Simulation summary

At the the study of a defect (r²SCAN+rVV10, against HSE06's band edges) level, the H_{i} defect in Ag2SnSe3 [Cc] shows a defect formation energy at mid-gap under the most favorable growth conditions of 0.99 eV.
At the r²SCAN level, La(HCO2)3 [R3m] shows a net spin moment of 0.00 μ_B/atom.
At the r²SCAN level, the (131) facet of Ti2ZnGa3 [Cmmm] shows a fluorine adsorption energy calculated with the r²SCAN functional of -1.909 eV.
According to RPBE, the (011) facet of Mn13Fe3 [Amm2] (remark: relaxed again to an a axis 12% longer than its try's) has a DFT (RPBE) adsorption energy for N* of -1.46 eV.
At the GGA-PBEsol level, LaMn2Si2 [I4/mmm] shows a D_calc of 6.14 g/cc, an energy relative to the most stable decomposition products of 22 meV per atom and a DOS(EF) of 0.65 per eV per atom.
At the HSE06+D3 level, Na2ZrI6 [R-3] shows a calculated VBM–CBM gap of 2.53 eV.
According to HSE06, ordered In0.875Al0.125Sb [F-43m] has a calculated VBM–CBM gap of 0.52 eV.
At the r²SCAN+rVV10 level, Y5Al2Te2 [Cmce] shows a D_calc of 5.13 g/cc, an energy relative to the most stable decomposition products of -17 meV per atom, an atomization energy per atom of 4.77 eV per atom and a DOS(EF) of 0.51 per eV per atom.
At the HSE06 with spin-orbit coupling where it matters, at 300 K level, chalcopyrite CuAlS2 [I-42d] shows a hole density-of-states effective mass (HSE06) of 1.19 m₀.
At the r²SCAN level, Fe7Co24Ge [Pm-3m] shows an average volume per atom of 11.1 Å^3/atom.
According to r²SCANh, MgTeO4 [P2/c] has an average volume per atom of 10.9 Å^3/atom.
According to r²SCAN, SrCa2P2 [P-3m1] has a shear modulus G of 25 GPa and a tensile modulus of 63 GPa.